Simulation summary

1. W2TiMoO8 (space group Cm), N substituting for O (site 6 of 8), 4.17% N: r2SCAN+rVV10 DOS near EF (about ±0.4 eV) 0.228 states/eV per atom
2. Nb3Mo5N8 (space group Pmm2, orthorhombic), neutral V_Mo center (site 4 of 4), 32-atom supercell: GGA-PBE DOS near EF (about ±0.4 eV) 0.394 states/eV per atom
3. TaN (tantalum mononitride) (space group P63/mmc, hexagonal): rev-vdW-DF2 DOS near EF (about ±0.4 eV) 0.244 states/eV per atom
4. BaNb3O6 (space group R3m, rhombohedral): GGA-PBEsol DOS near EF (about ±0.4 eV) 0.403 states/eV per atom
5. ZrTi2N3 (space group I4/mmm, tetragonal), Hf_Ti center, on 1 of 10 sublattice sites: r²SCAN DOS near EF (about ±0.4 eV) 0.391 states/eV per atom
6. Si2CGe (space group Cm, monoclinic), at a (10-10) biaxial strain of +2%, indices referred to the ordered structure's axes: GFN1-xTB (tight binding) DOS near EF (about ±0.4 eV) 0.110 states/eV per atom
7. ordered W0.5Mo0.5B2 (space group R3m, rhombohedral), C_B center (site 3 of 4), 6.25% C substitution: DFT-LDA DOS near EF (about ±0.4 eV) 0.289 states/eV per atom
8. NbTiS4 (space group P-6m2, hexagonal), neutral V_S center (next to 3 Ti), 24-atom supercell: r2SCAN+D3(BJ) (remark: doubtful: the cells may differ in a second way, such as a distortion that only some of them made, so their differences needn't come from the stated change) DOS near EF (about ±0.4 eV) 0.419 states/eV per atom
9. AuCu2AsS4 (space group P-42m, tetragonal): LAK DOS near EF (about ±0.4 eV) 0.429 states/eV per atom
10. Ta3AlC2 MAX phase, Zn_Al center, 25% Zn substitution: revPBE DOS near EF (about ±0.4 eV) 0.283 states/eV per atom
11. TiCr2Mo3N6 (space group P-31m, trigonal): AM05 DOS near EF (about ±0.4 eV) 0.552 states/eV per atom, spin polarisation near the Fermi level 14.93 %, largest local spin magnetic moment μ_spin 0.819 μB
12. ordered YTe0.5Se0.5 (space group R-3m, rhombohedral), neutral V_Te center, 28-atom supercell: GGA-PBE DOS near EF (about ±0.4 eV) 0.483 states/eV per atom
13. ordered Si0.5Ge0.25Sn0.25 (space group P3m1, trigonal), Mg_Sn center, 25% Mg substitution: DFT-LDA DOS near EF (about ±0.4 eV) 0.188 states/eV per atom
14. TiWAl6 (space group P4/mmm, tetragonal): r²SCAN DOS near EF (about ±0.4 eV) 0.276 states/eV per atom
15. Ge3Si2C (space group Cm, monoclinic), neutral V_C center (next to 1 Ge and 3 Si), 36-atom supercell: GFN1-xTB (tight binding) DOS near EF (about ±0.4 eV) 0.189 states/eV per atom
16. NbSn2 (space group Fddd, orthorhombic), Sb_Sn center (site 2 of 2), 12.5% Sb substitution: GGA-PBEsol DOS near EF (about ±0.4 eV) 0.494 states/eV per atom